{"formula": "ordered W0.25Mo0.75Ru3", "sg": "P-6m2", "case": "neutral ruthenium vacancy defect (Vac_Ru) (next to 3 Mo, 8 Ru and 1 W), 48-atom supercell, referenced to the pure elements", "xc": "r²SCAN+D3(BJ)-ATM+SOC", "remark": "doubtful: it includes the strain energy of another functional's geometry", "defect formation energy [eV]": 2.9}